{"compound": "reaction hfac* + O* → CF3C(O)CC(CF3)O* + OH* on Rh(111)", "system": "hfac: hexafluoroacetylacetonate", "method": "harmonic transition-state theory on r²SCAN+rVV10//rev-vdW-DF2", "remark": "the same calculation in rev-vdW-DF2 missed its lab check on barriers; the slab's lower magnetic state isn't used", "log10 of the forward rate constant in site⁻¹ s⁻¹ at 200 °C and unit coverages": -2.6, "log10 of the forward rate constant in site⁻¹ s⁻¹ at 300 °C and unit coverages": 0.3, "log10 of the forward rate constant in site⁻¹ s⁻¹ at 400 °C and unit coverages": 2.3, "log10 of the site-normalized backward rate constant in s⁻¹ at unit coverages, 300 °C": 3.9}